Computed values

DFT (LDA) run on Cu4FeS4 in #121, tin incorporated on the iron sublattice (SnFe), 1/4 substitution finished: density of states within about 0.4 eV of the Fermi level = 0.376 states/eV per atom, spin polarisation near the Fermi level = 35.76 %, net spin moment of the cell = 11.87 μB, largest spin moment on one atom = 2.990 μB
DFT (r2SCAN) run on ditungsten boride (W2B) in #140, neutral tungsten vacancy defect (VW), supercell size: 24 atoms finished: density of states within about 0.4 eV of the Fermi level = 0.461 states/eV per atom
r²SCAN+rVV10 run on Rh2NiS4 in #141, bromine incorporated on the sulfur sublattice (BrS), 1/16 substitution finished: density of states within about 0.4 eV of the Fermi level = 0.579 states/eV per atom
DFT (PBEsol) run on InAu2Ba in #166 finished: density of states within about 0.4 eV of the Fermi level = 0.532 states/eV per atom
DFT (PBEsol) run on Cu3Au-type Pt3Ti, iron incorporated on the titanium sublattice (FeTi), 1/8 substitution (remark: doubtful) finished: density of states within about 0.4 eV of the Fermi level = 0.624 states/eV per atom
DFT (r2SCAN) run on Co3CaB2 in #191, neutral interstitial carbon atom (C_i), supercell size: 36 atoms finished: density of states within about 0.4 eV of the Fermi level = 0.393 states/eV per atom
DFT (PBEsol) run on Sn8Pt7Ni in #164 (remark: doubtful) finished: density of states within about 0.4 eV of the Fermi level = 0.354 states/eV per atom
hybrid DFT (HSE06) run on Pd4Ni2Ge2Si in Amm2 finished: density of states within about 0.4 eV of the Fermi level = 0.198 states/eV per atom
optB88-vdW run on ScTi2Ru3 in P4/mmm finished: density of states within about 0.4 eV of the Fermi level = 0.388 states/eV per atom
HSE12s run on Ni3IrZr2Si4 in #115 finished: density of states within about 0.4 eV of the Fermi level = 0.293 states/eV per atom
hybrid DFT (HSE06) run on 4H hexagonal silver, bismuth substitutional (BiAg) (site 1 of 2), 1/48 substitution finished: density of states within about 0.4 eV of the Fermi level = 0.233 states/eV per atom
hybrid DFT (HSE06) run on ZnTi2Sb3 in #115, neutral titanium vacancy defect (VTi), supercell size: 24 atoms finished: density of states within about 0.4 eV of the Fermi level = 0.486 states/eV per atom
hybrid DFT (HSE06) run on CuNiMo in #187, neutral molybdenum-on-copper antisite (MoCu), supercell size: 36 atoms finished: density of states within about 0.4 eV of the Fermi level = 0.406 states/eV per atom
vdW-DF2 run on Al4IrRh in #123, nickel incorporated on the rhodium sublattice (NiRh), 1/4 substitution finished: density of states within about 0.4 eV of the Fermi level = 0.344 states/eV per atom
DFT (r2SCAN) run on TlRuTeO6 in #149, neutral interstitial lithium atom (Li_i), supercell size: 27 atoms finished: density of states within about 0.4 eV of the Fermi level = 0.276 states/eV per atom, spin polarisation near the Fermi level = -22.50 %, net spin moment of the cell = 4.126 μB, largest spin moment on one atom = 1.229 μB
r²SCAN+D3(BJ) run on AlCu7 in #225, neutral copper vacancy defect (VCu) (next to 12 Cu), supercell size: 32 atoms finished: density of states within about 0.4 eV of the Fermi level = 0.279 states/eV per atom